DFT results

formula	symmetry	method	energy of mixing from Si5Ge3Sn2 and Si5C3Sn2 in the Cm structure [meV/atom]
Si5Ge2CSn2	Cm	r2SCAN	35.21